First-principles data

We ran hybrid DFT (HSE06) on tetragonal Li2O4SbTl (I-42m) and found that its theoretical lowest direct bandgap is 3.154 eV, its directional harmonic mean hole mass ⟨1/mh*⟩⁻¹ is 1.299 m_0, its Hill-averaged shear modulus GH is 11.84 GPa, its Hill-averaged Young's modulus is 33.00 GPa, its elastic tensor component C11 is 84.04 GPa and its elastic tensor component C12 is 48.18 GPa.

When orthorhombic S2Si (ε_[100] = +3%, uniaxial) is calculated with optPBE-vdW, the theoretical lowest direct bandgap is 2.991 eV.

We ran DD-r²SCANH on K2CdGeO4 (I-4) and found that its theoretical lowest direct bandgap is 5.784 eV.

We ran DSH on orthorhombic O4Sn3Zn (Amm2) and found that its theoretical lowest direct bandgap is 3.099 eV.

When tetragonal ordered PbS0.5Se0.25Te0.25 (I-42m) is calculated with vdW-DF3-opt2 (remark: doubtful: the gap is so narrow that the bands may be crossed or inverted), the theoretical lowest direct bandgap is 0.455 eV.

When orthorhombic BaF6Zr (Cmme) is calculated with hybrid DFT (HSE06), the theoretical lowest direct bandgap is 8.871 eV.

When sphalerite SeZn is calculated with hybrid DFT (HSE06), the theoretical lowest direct bandgap is 2.426 eV. In experiments on it, the band gap is 2.69 eV.

We ran DFT (LDA) on trigonal BaO6Ta2 (P-31m) and found that its theoretical lowest direct bandgap is 4.478 eV. As measured, BaO6Ta2 (tetragonal, P4/mbm) has a band gap of 3.8 eV.

We ran HSE12s on rhombohedral ordered In0.25Al0.75P0.25Sb0.75 (R3m) and found that its theoretical lowest direct bandgap is 0.982 eV and its directional harmonic mean hole mass ⟨1/mh*⟩⁻¹ is 0.204 m_0.

When tetragonal As2Ba2Mg2O (I4/mmm) is calculated with DFT (r2SCAN), the theoretical lowest direct bandgap is 0.780 eV.

When tetragonal B2GeMgN4 (I-42m) is calculated with DFT-PBEsol, the theoretical lowest direct bandgap is 3.102 eV.

We ran DD-RSH-CAM on triclinic AsFO (P-1) (under an applied pressure of 4 GPa) and found that its theoretical lowest direct bandgap is 6.473 eV.

When monoclinic ordered CaSn0.5Ge0.5Se2 (P2/m) ((001)-plane biaxial strain: -2.25%, cell clamped out of plane) is calculated with TPSS, the theoretical lowest direct bandgap is 1.034 eV.

We ran HISS on stannite Cu2CdSnSe4 (I-42m) and found that its theoretical lowest direct bandgap is 1.197 eV. Experiment gives it a band gap of 0.9 eV.

When tetragonal BeCd4S5 (I-4) (under an applied pressure of 1 GPa) is calculated with optB88-vdW, the theoretical lowest direct bandgap is 1.450 eV.

When Zn7Se3Te4 (R3m) is calculated with HISS, the theoretical lowest direct bandgap is 1.819 eV.

We ran DD-r²SCANH on orthorhombic F (Cmce) and found that its theoretical lowest direct bandgap is 13.21 eV.

When rhombohedral AgScSeTe (R-3m) (under an applied pressure of 1.5 GPa) is calculated with DD-r²SCANH, the theoretical lowest direct bandgap is 1.990 eV.

We ran hybrid DFT (HSE06) on chalcopyrite CuGaS2 (+0.75% biaxial strain parallel to (001)) and found that its theoretical lowest direct bandgap is 2.120 eV, its total energy per atom referenced to zero strain is 0.640 meV atom⁻¹ and its ⟨σ∥⟩ (tension positive) is 0.710 GPa. Experiment gives unstrained CuGaS2 (I-42d) a band gap of 2.43 eV.

We ran hybrid DFT (HSE06) on rhombohedral Al2GaP3 (R3) and found that its theoretical lowest direct bandgap is 2.706 eV.

When triclinic BiBr3Cl3Li2Rb (P1) (-0.5% biaxial strain parallel to (100)) is calculated with hybrid DFT (HSE06), the theoretical lowest direct bandgap is 4.565 eV.

We ran PBEsol+D3(BJ) on rhombohedral Al3In4N7 (R3m) and found that its theoretical lowest direct bandgap is 0.490 eV.

We ran optB88-vdW on 4H-S2Sn (applied [1-100]–[11-20] shear of +2.25%) and found that its theoretical lowest direct bandgap is 1.137 eV. In experiments on unstrained S2Sn (CdI2 type, P-3m1), the smallest direct gap is 2.88 eV (single crystal, forbidden direct transitions, optical absorption).

When rhombohedral Hg4Mg3Se2Te5 (R3m) is calculated with hybrid DFT (HSE06), the theoretical lowest direct bandgap is 0.304 eV.